Computed values

wurtzite GaN in P63mc, Zn on Ga's site next to interstitial F, charge 0, C1 symmetry, atom: the defect's F, with 1 N and 1 Zn as neighbours by r2SCAN (remark: the structure may be metastable in r2SCAN) => N–F–Zn bond angle 138 deg